DFT results

Compound  Symmetry  Theory  Magnetic moment per atom [μB/atom]
AgSn2F5  I4/mmm  r²SCAN+rVV10  0.00